Computed values

| Crystal | Symmetry | Theory | Result |
|---|---|---|---|
| CoAl2Cr3S8 | R3m, No. 160 | DFT-r2SCAN | elastic constant C11 167 GPa; elastic constant C12 61.0 GPa; elastic constant C13 56.6 GPa; elastic constant C33 180 GPa; elastic constant C44 36.4 GPa; elastic constant C14 8.1 GPa |
| RaPdO3 | P63/mmc, No. 194 | DFT-r2SCAN | average Bader charge of Ra 1.69 e; average Bader charge of Pd 1.37 e; average Bader charge of O -1.02 e |